When the recoil ejection of S from the surface of initially bare Mo(100), then modified (added S: 5.1 per nm²) (kick along the outward normal to the S atom, which has 5 S-Mo bonds to the surface and is outermost, 0.79 nm² cell at 0 K, one trajectory after a recoil of 7.471 eV) is calculated with r2SCAN molecular dynamics, the magnetization integrated over the atomic spheres of the S at 8.13 fs is 0.00 μ_B, the magnetization integrated over the atomic spheres of the S at 17.01 fs is 0.00 μ_B, the magnetization integrated over the atomic spheres of the S at 25.47 fs is 0.00 μ_B, the magnetization integrated over the atomic spheres of the S at 37.99 fs is 0.00 μ_B, the magnetization integrated over the atomic spheres of the S at 54.43 fs is 0.66 μ_B and the magnetization integrated over the atomic spheres of the S at 71.41 fs is 0.81 μ_B.